First-principles data

Formula; Case; Functional; Remark; Result
unsupported 8-cation-layer (101) slab cleaved from ferroelectric o-ZrO2 (Pca21); c-axis polarization, 4 H2O added to each side of the slab, in-plane cell area 37 Å²; r²SCAN on r²SCAN+rVV10 geometries; "not checked against measurements; it may have no barrier to the lower form; some molecules are loosely bound and turn easily; sensitive to the arrangement of H; only metastable"; vacuum level (VL) offset of the +P face with respect to the −P face -2.91 eV
a free-standing (111) film of 2 cation layers cut from polar orthorhombic (Pca21) HfO2; polar axis c, with 4 H2O taken up on each face and 1 × (H⁺ taken off on the positive face and H⁺ added on the negative face) per 45 Å² cell; HSE06 on r²SCAN+rVV10 geometries; "not checked against measurements; some molecules are loosely bound and turn easily; sensitive to the arrangement of H"; "vacuum level (VL) offset of the +P face with respect to the −P face 1.06 eV; ionisation energy minus that of the adsorbate-free film (taken from the bulk valence band edge, mean of both sides) -1.70 eV"
unsupported 6-cation-layer (001) slab cleaved from ferroelectric o-Hf0.5Zr0.5O2 (Pca21); polar axis c, Hf and Zr in alternate planes, at +1.5% biaxial strain, with 1 × (OH⁻ added on the positive face and H⁺ added on the negative face) per 27 Å² cell; r²SCAN on r²SCAN+rVV10 geometries; "not checked against measurements; sensitive to the arrangement of H"; vacuum level (VL) offset of the +P face with respect to the −P face 0.34 eV